Mo(CH2CHCH2)Cp(CO)2 adsorbed on Mo(110) precovered with 4.6 H per nm², 1.75 nm² cell by r2SCAN+rVV10//rev-vdW-DF2 (remark: the same calculation in rev-vdW-DF2 missed its lab check on clean surfaces; a bond is so stretched that an adsorbate may be little more than its pieces; an adsorbed state may be short-lived; it may split as it lands) -> shift in adsorption energy vs. the clean surface (positive if weaker) 0.00 eV
Ru(CH2C(CH)CH2) adsorbed on Ru(0001) precovered with 11.8 O per nm², 1.02 nm² cell by optB88-vdW//rev-vdW-DF2 (remark: the same calculation in rev-vdW-DF2 missed its lab check on clean surfaces; it binds differently on the clean surface) -> shift in adsorption energy vs. the clean surface (positive if weaker) 2.13 eV
Rh(acac)(CO)2 adsorbed on Rh(111) precovered with 10.2 O per nm², 1.57 nm² cell, acac: acetylacetonate by optB88-vdW//rev-vdW-DF2 (remark: the same calculation in rev-vdW-DF2 missed its lab check on clean surfaces; it binds differently on the clean surface) -> shift in adsorption energy vs. the clean surface (positive if weaker) 1.87 eV